compound, space group, theory, net moment [μB per atom]
cubic Cu3ScGeSe4, "P-43m, cubic", DFT-r2SCAN, 0.00
orthorhombic AgMo2O6, "Pmmn, orthorhombic", DFT-r2SCAN, 0.00